Computed values

At the DFT (PBEsol) level, a neutral vacancy on the titanium sublattice in rock-salt titanium mononitride (Fm-3m, #225) (32-atom cell, Ti-rich) shows a defect formation enthalpy ΔHf of 3.9 eV.

According to rSCAN, a neutral vacancy on the oxygen sublattice (next to 2 Zr) in ordered PbZr0.5Ti0.5O3 (Pm, #6) (30-atom cell, from the pure elements) (remark: doubtful: it includes the strain energy of another functional's geometry) has a defect formation enthalpy ΔHf of 5.6 eV.

According to PET-OMat-S (machine-learned potential), a neutral zirconium-on-cobalt antisite defect in Co2ZrSi2 (I4/mmm, #139) (25-atom cell, from the pure elements) has a defect formation enthalpy ΔHf of 2.7 eV.

At the SevenNet-l3i5 (machine-learned potential) level, a neutral vacancy on the phosphorus sublattice (next to 3 Ag and 6 Ca) in Ca3Ag3AsP2 (P3, #143) (27-atom cell, from the pure elements) shows a defect formation enthalpy ΔHf of 2.4 eV.